Q: What does DFT-r2SCAN give for CrPt4Ga2 (space group P-1)?
A: The formation energy is -0.5 eV/atom.

Q: What does DFT-r2SCAN give for the (112) surface of Mo4CrGe3 (space group I4/mcm)?
A: The surface energy is 1.8 J/m2.

Task: estimate the DFT-PBEsol result for orthorhombic NiGe (space group Pnma).
Answer: shear modulus 69 GPa and Young's modulus 180 GPa

Q: What does DFT-HSE06 give for Cs16 F42 H4 La8 O1 Rb8 (space group #1)?
A: The computed band gap with spin-orbit coupling is 4.43 eV.

Q: What does r2SCAN+rVV10 give for Ga5As3S3 (space group Pmm2)?
A: The magnetic moment is 0.0 μB/atom.

Task: estimate the NEVPT2 result for Ag2 Cd1 O4 Si1 (space group #7).
Answer: energy of Co²⁺'s ⁴T1(F) band 0.86 eV and energy of Co²⁺'s ⁴T1(P) band 2.47 eV

Task: estimate the DFT-HSE06 result for Mg10 Ni3 O16 (space group #12) (no spin).
Answer: computed band gap 3.1 eV

Task: estimate the r2SCAN+rVV10 result for KSc18Te21 (space group P-62m).
Answer: density 5.16 g/cm³, energy above competing phases 31 meV/atom, cohesive energy 4.62 eV/atom and states at Fermi level 0.41 per eV per atom

Q: What does DFT-r2SCAN give for the (111) face of Al1 Mn1 (space group #51)?
A: The surface energy is 1.6 J/m2.

Task: estimate the DFT-r2SCAN result for Cr1 Nb5 O6 (space group #123).
Answer: formation energy -2.1 eV/atom

Q: What does r2SCAN+rVV10 give for zinc-blende CdTe?
A: The density is 5.75 g/cm³, the energy above competing phases is -287 meV/atom and the cohesive energy is 2.43 eV/atom.
As measured, it has a density of 5.86 g/cm³ (300 K) and a cohesive energy of 2.06 eV per atom (heats of formation).

Task: estimate the DFT-r2SCAN result for the (110) face of As2 Cs3 P1 Zn3 (space group #63).
Answer: surface energy 0.3 J/m2

Q: What does DFT-r2SCAN give for ordered Mg2.5Hg0.5PdPt2 (space group #123)?
A: The formation energy is -0.8 eV/atom.

Task: estimate the DFT-r2SCAN result for TiCoNi13Zn8GaAl6 (space group Amm2) (remark: the magnetic order is undecided).
Answer: magnetic moment 0.1 μB/atom

Q: What does DFT-r2SCAN give for Ag1 Ba1 O4 P1 (space group #14)?
A: The magnetic moment is 0.0 μB/atom.

Q: What does r2SCAN+rVV10 give for In1 La4 Rb1 Te4 (space group #10)?
A: The density is 5.72 g/cm³, the energy above competing phases is 49 meV/atom, the cohesive energy is 4.57 eV/atom and the states at Fermi level is 0.24 per eV per atom.